Within r2SCAN+rVV10, the band of the N-H stretch of hydrogen-bonded NH2 bonded to Hf and Si (one mode per cell) at the reacting site after the step N-HfCl3* + NH3 → N-HfCl2(NH2)* + HCl (earlier: HfCl4 binds at N-H and loses Cl as HCl) on β-Si₃N₄(0001) covered with NH₂ (6.0 nm⁻²) and NH (6.0 nm⁻²) (computational cell 1.5 nm² in area) (remark: such values missed their lab check in r2SCAN+rVV10; the product may have lower forms; rough for a hydrogen-bonded group) is found to have an anharmonic wavenumber (Morse estimate) of 3003 cm-1. The band of the O-H stretch of hydrogen-bonded OH bonded to Si (one mode per cell) at the reacting site after the step O-H* + RuCp2 → O-Ru(C5H5)* + CpH on alpha-cristobalite SiO₂ (101) surface carrying 4.9 × 10¹⁴ single silanols/cm² (computational cell 1.6 nm² in area) was studied in r2SCAN+rVV10 (remark: such values missed their lab check in r2SCAN+rVV10; the product may have lower forms; rough for a hydrogen-bonded group), where its anharmonic wavenumber (Morse estimate) equals 3308 cm-1. Within r2SCAN+rVV10, the band of the O-H stretch of hydrogen-bonded OH2 bonded to Hf (3 modes per cell) on hydroxylated monoclinic HfO₂(1̄11) slab carrying 2.3 terminal OH groups, 2.3 bridging OH groups and 2.3 H₂O molecules per square nanometer (computational cell 1.3 nm² in area) (remark: such values missed their lab check in r2SCAN+rVV10; rough for a hydrogen-bonded group) is found to have an anharmonic wavenumber (Morse estimate) of 2534 cm-1. The band of the symmetric N-H stretch of weakly hydrogen-bonded NH2 bonded to Al (3 modes per cell) at the reacting site before the step N-H* + Hf(NEtMe)4 → N-Hf(NEtMe)3* + HNEtMe on (101̄0) surface of AlN with one NH₂ group bonded to each outermost aluminum and one hydrogen atom to each outermost nitrogen (computational cell 0.9 nm² in area) was studied in r2SCAN+rVV10 (remark: rough for a hydrogen-bonded group), where its anharmonic wavenumber (Morse estimate) equals 3282 cm-1.